rhombohedral C2N3Zr5 (R-3m, #166), biaxially strained by -0.75% in the (0001) plane by GGA-PBE => strain normal to the (0001) plane 0.467 %
Sn3SiSe8 (P-3m1), -0.75% biaxial strain in the (0001) plane by PBE+D3(BJ) => strain normal to the (0001) plane 0.722 %